Calculated properties

crystal	space group	system	theory	remark	result
anti-Ruddlesden-Popper Ba4Sb2O	I4/mmm	-1.5% uniaxial strain along [110]	PBE+D3(BJ)	-	energy relative to the unstrained structure 1.714 meV per atom; σ_uniaxial (tensile > 0) -1.062 GPa
YBi₂O₄Cl	No. 123	+0.75% biaxial strain in the (110) plane	PBEsol	-	energy relative to the unstrained structure 0.774 meV per atom; average in-plane stress (tensile positive) 1.278 GPa
Si₇C₃	No. 160	-0.75% biaxial strain in the (0001) plane	BLYP	doubtful	energy relative to the unstrained structure 0.899 meV per atom
Bi₂RuFeO₆	No. 146	-3% uniaxial strain along [0001]	SevenNet-l3i5 (machine-learned potential)	-	energy relative to the unstrained structure 2.314 meV per atom; σ_uniaxial (tensile > 0) -1.931 GPa
ZrSi₃O₈	No. 42	+3% biaxial strain in the (100) plane, other dimensions held	r2SCAN	-	energy relative to the unstrained structure 24.68 meV per atom; average in-plane stress (tensile positive) 6.471 GPa
hexagonal La2O3	P-3m1	+1.5% biaxial strain in the (0001) plane	PBEsol	-	energy relative to the unstrained structure 4.865 meV per atom; average in-plane stress (tensile positive) 3.302 GPa
rocksalt titanium mononitride	No. 225	+1% biaxial strain in the (001) plane	MEAM (force field)	-	energy relative to the unstrained structure 4.035 meV per atom; average in-plane stress (tensile positive) 6.631 GPa
Sr₃HfTiO₇	No. 107	+0.75% uniaxial strain along [001]	MACE-MPA-0 (machine-learned potential)	-	energy relative to the unstrained structure 0.503 meV per atom; σ_uniaxial (tensile > 0) 1.505 GPa
rocksalt zinc(II) oxide	No. 225	+4.5% shear strain between [110] and [001]	rigid-ion Morse (force field)	-	energy relative to the unstrained structure 7.072 meV per atom; shearing stress 5.566 GPa
Pt₃NiAl₄	No. 146	+1.2% biaxial strain in the (0001) plane	MACE-MPA-0 (machine-learned potential)	-	energy relative to the unstrained structure 3.761 meV per atom; average in-plane stress (tensile positive) 3.465 GPa
KLaTi₂O₆	No. 123	+1.2% shear strain between [100] and [001]	PBEsol	-	energy relative to the unstrained structure 0.523 meV per atom; shearing stress 1.187 GPa
C15 Au₂Na	-	+0.75% uniaxial strain along [110]	PET-OMAD-S (machine-learned potential)	-	energy relative to the unstrained structure 0.252 meV per atom; σ_uniaxial (tensile > 0) 0.560 GPa
In₂GaAsSb₂	No. 44	+0.75% uniaxial strain along [010]	PET-OMAD-S+D3(BJ) (machine-learned potential)	-	energy relative to the unstrained structure 0.329 meV per atom; σ_uniaxial (tensile > 0) 0.473 GPa
ordered InTe₀.₅Se₀.₂₅S₀.₂₅	No. 156	+4.5% biaxial strain in the (0001) plane	PBE+D3(BJ)	-	energy relative to the unstrained structure 22.81 meV per atom; average in-plane stress (tensile positive) 2.415 GPa
CsK₂ScV₂O₈	No. 164	-1% uniaxial strain along [11-20]	PBE	-	energy relative to the unstrained structure 0.627 meV per atom; σ_uniaxial (tensile > 0) -1.071 GPa
As₂SeS₂	-	two-dimensional (2D) nanosheet, -2% biaxial strain in its plane	PET-OMat-S (machine-learned potential)	-	energy relative to the unstrained structure 2.467 meV per atom; average in-plane stress (tensile positive) -0.375 N/m
ordered AlAs₀.₅Sb₀.₅	No. 160	+1.6% biaxial strain in the (10-10) plane	LDA	-	energy relative to the unstrained structure 5.130 meV per atom; average in-plane stress (tensile positive) 1.997 GPa
ordered TaAs₀.₅P₀.₅	No. 44	-2% biaxial strain in the (001) plane	PET-OMat-S (machine-learned potential)	-	energy relative to the unstrained structure 14.98 meV per atom; average in-plane stress (tensile positive) -7.254 GPa
ordered Hf₀.₅Zr₀.₅S₂	No. 164	+4.5% biaxial strain in the (0001) plane, other dimensions held	LDA	-	energy relative to the unstrained structure 43.80 meV per atom; average in-plane stress (tensile positive) 6.865 GPa
Zn2Hg2Se3Te	Pm	+2.4% uniaxial strain along [100], other dimensions held	Stillinger-Weber (force field)	-	energy relative to the unstrained structure 4.488 meV per atom; σ_uniaxial (tensile > 0) 2.249 GPa
RuRhCo₂Al₄	No. 25	+1.6% uniaxial strain along [010]	PET-OMat-S (machine-learned potential)	-	energy relative to the unstrained structure 2.649 meV per atom; σ_uniaxial (tensile > 0) 4.230 GPa
In4AlP2Sb3	Imm2	-1% biaxial strain in the (001) plane	LDA	-	energy relative to the unstrained structure 1.435 meV per atom; average in-plane stress (tensile positive) -0.795 GPa
Ge₇C	No. 12	+2.25% biaxial strain in the (001) plane, other dimensions held	PBEsol	doubtful	energy relative to the unstrained structure 11.53 meV per atom
In2GaAlSb4	P-4m2	+3% uniaxial strain along [001]	MACE-MPA-0 (machine-learned potential)	-	energy relative to the unstrained structure 3.278 meV per atom; σ_uniaxial (tensile > 0) 1.105 GPa